First-principles data

lead cadmium bromide PbCdBr4 [P2/m, #10] | DFT (LDA) | mean electron effective mass 0.64 m_e
strontium tin selenide SrSnSe2 [R-3m, #166] | DFT (PBE) | formation energy -1.2 eV/atom
lutetium yttrium oxide LuYO3 [P3m1, #156] | DFT (PBE) | bulk modulus 146 GPa
Ti6NiZn [Pm-3] | DFT (PBEsol) | density of states within about 0.2 eV of the Fermi level 1.293 states/eV per atom